Simulation summary

vacancy-compensated Fe-doped Pca2₁ Hf0.5Zr0.5O2, Fe on 6.25% of cation sites and vacancies on 1.56% of O sites, fully relaxed Hf15Zr15Fe2O63 supercell, one special quasi-random structure by LDA => mean static permittivity (at fixed strain) 24.6, static permittivity along the long axis a (at fixed strain) 20.7, static permittivity along b (at fixed strain) 25.7, static permittivity along the polar axis c (at fixed strain) 27.4
Mo(110), with half a layer of O in threefold hollows (2×1), surface Mo atom (bonded to O and 10 Mo, and to N of the adsorbate; 1.0 Å below the adsorbate-free surface's top heavy atom) beside the adsorbed product of the step SiMe3(NMe2) → SiMe3* + NMe2*, coverage 0.89 per nm² by r2SCAN ΔSCF on r2SCAN+rVV10 geometries (remark: its lab check passed, but had no case like this; the product may have lower forms) => core-level Mo 3d5/2 binding energy (from the Fermi level, calibrated to one measured line) 228.20 eV, core-level Mo 3d5/2 binding-energy shift (relative to the substrate's own line) 0.30 eV, initial-state part of the Mo 3d5/2 shift (relative to the substrate's own line) 0.38 eV, final-state (screening) part of the Mo 3d5/2 shift (relative to the substrate's own line) -0.08 eV
single In atom on free-standing monolayer 1H-MoS2 with a V_MoS3 vacancy complex (one Mo and three neighbouring S, cut from the upper face) by rev-vdW-DF2 on r2SCAN+rVV10 geometries (remark: not checked against measurements; leaving the opening costs more) => barrier to pass through the sheet from where it lands (from above) 0.78 eV, barrier to pass through the sheet from where it lands (from below) 0.78 eV
self-trapped-hole peroxide state (q = +2) in a-In-Ga-Zn-O with In:Ga:Zn = 10:1:1, on atoms within a few Å of an O site at the top of the valence band, originally bonded to Ga at 1.90 Å, Zn at 2.07 Å, In at 2.20 Å, In at 2.27 Å, Fermi level at the conduction band minimum, against the perfect film by HISS (remark: a learned potential made the glass; not checked against measurements, and a related check on crystals missed; one site in one model) => formation energy (charge +2) 2.70 eV
H_i in a-In-Ga-Zn-O (In:Ga:Zn = 2:1:2), model 7 (161 atoms/cell) by r2SCAN + transition-state theory (remark: a learned potential made the glass; not checked against measurements) => ratio of the proton's diffusivity to the deuteron's (at 100 °C) 1.6, ratio of the proton's diffusivity to the deuteron's (at 200 °C) 1.5, ratio of the proton's diffusivity to the deuteron's (at 300 °C) 1.4, ratio of the proton's diffusivity to the deuteron's (at 400 °C) 1.4
AlNi in Pm-3m, point defect Sb_Ni by r2SCAN (remark: not checked against measurements; may not be converged with the cell's size) => formation energy relative to that of Sb's most stable site (extreme Ni-rich limit, where a native defect costs no energy) 3.26 eV, formation energy relative to that of Sb's most stable site (extreme Al-rich limit, where a native defect costs no energy) 1.21 eV, formation energy relative to that of Sb's most stable site (chemical potentials midway between their two extremes) 2.23 eV
fourth transition state in the aqueous cleavage of the Si-N bond of SiF3-NHSiH3 (a cluster model of silicon nitride) by H3PO4 with H3O⁺, 3 further explicit waters, etchant at 1 mol/L, its parts already together, associative path; at this point: Si-N breaks and H transfer by B3LYP-D4/C-PCM => Si-N distance (bond to the leaving group) 3.293 Å, magnitude of the imaginary frequency 43 cm-1
gaseous NiI, name: nickel monoiodide by B2GP-PLYP-D3(BJ)//ωB97X-D3(BJ) (remark: not checked against measurements; the double hybrid and the other functionals disagree; includes a large, rough spin-orbit shift; an electronic state is unsure) => vertical ionization energy 9.28 eV
aqueous cleavage of the Si-O bond of Si(OSiH3)2(SiH3)-OSiH3 (a cluster model of silicon's native oxide) by F⁻, explicit solvation by 3 further H2O, 1 mol dm⁻³ etchant, by an associative mechanism by ωB97M-V/SMD//B3LYP-D4 (remark: this method missed its lab check) => Gibbs energy barrier at 25 °C (largest rise from the reactants or any minimum reached first) 68.5 kJ/mol, log10 of the Eyring rate per bond in s⁻¹ (25 °C, 1 mol/L of etchant) 0.8, log10 of the second-order Eyring rate constant per bond in L mol⁻¹ s⁻¹ (25 °C, dilute limit) 0.8
amorphous InGaZnO_x (In/Ga/Zn molar ratio 3/2/1), H atom (neighbours Zn at 1.77 Å (which has 5 O), In at 2.19 Å (4 O); nearest O at 2.54 and 2.70 Å) at an O vacancy holding one H (charge 0; as H on metal; the missing O was bonded to 1 In, 2 Ga and 1 Zn; nearest metals In at 1.8 Å, Ga at 2.0 Å, Zn at 2.2 Å, Ga at 2.5 Å and Ga at 3.5 Å) by r2SCAN (remark: not checked against measurements; a learned potential made the glass; it may ionize in a larger cell; this form is never the stable one in HSE06) => isotropic ¹H hyperfine coupling 302 MHz, principal ¹H hyperfine value (smallest in size) 298 MHz, principal ¹H hyperfine value (middle in size) 299 MHz, principal ¹H hyperfine value (largest in size) 310 MHz
gaseous RuH(CO)3, name: tricarbonylhydridoruthenium by CCSD(T)//ωB97X-D3(BJ) (remark: not checked against measurements) => vertical ionization energy 8.92 eV, adiabatic ionization energy 7.17 eV, vertical electron affinity 2.00 eV, adiabatic electron affinity 2.36 eV, anion vertical detachment energy 3.19 eV
amorphous InGaZnO4, O atom (bonded to 2 In and 2 Zn; 2.98 Å from the defect) at interstitial H (charge -1; as H on metal; nearest metals In at 1.9 Å, Zn at 2.1 Å, Ga at 2.1 Å, Zn at 2.3 Å and In at 3.1 Å) by LAK on r2SCAN geometries (remark: such values missed their lab check; a learned potential made the glass; usually not the lowest form at this charge) => quadrupole coupling C_Q of ¹⁷O 1.80 MHz
polar orthorhombic (Pca21) HfO2, (011) film at -2% biaxial strain, uniform polarization reversal with oxygen crossing the cation planes, through Pbcm by LDA (remark: not checked against measurements) => spontaneous polarization (half the charge switched along c) 66.2 μC/cm²
1,3-dimethylimidazol-2-ylidene adsorbed on amorphous SiO2 with 4.1 OH per nm², molecular adsorbate, areal density 0.69 nm⁻² by rev-vdW-DF2//r2SCAN+rVV10 (remark: the same calculation in r2SCAN+rVV10 missed its lab check; one small patch, and a learned potential made the glass; the surface is metastable, as it has a lower form; at best metastable, as a reacted form is lower in r2SCAN+rVV10) => adsorption energy (negative if bound) -1.23 eV
clean copper (111) versus OH-terminated amorphous HfO2 (6.7 OH/nm²), initial uptake of (cyclopentadienyl)tris(dimethylamido)hafnium after the inhibitor (dimethylamino)trimethylsilane (100 Pa; a layer with a one-molecule gap in each cell wherever it stays), precursor pressure of 10 Pa by transition-state theory on rev-vdW-DF2//r2SCAN+rVV10 (no better than guessing on published processes) (remark: this method missed its lab check on sticking probabilities; first steps on ideal surfaces, not a film's selectivity; one patch of a glass that a learned potential made; this approach missed its lab check on selectivity; uptake on Cu(111) may be too high; uptake on HfO2 is rough) => log10 of the uptake rate on Cu(111) over that on HfO2 (150 °C) 9.2, log10 of the uptake rate on Cu(111) over that on HfO2 (250 °C) 8.3
gaseous AsFCl⁺, singlet, cation of: chlorofluoroarsenic by ωB97X-D3(BJ) => As-F distance 1.673 Å, As-Cl distance 2.040 Å, Cl-As-F angle 100 degrees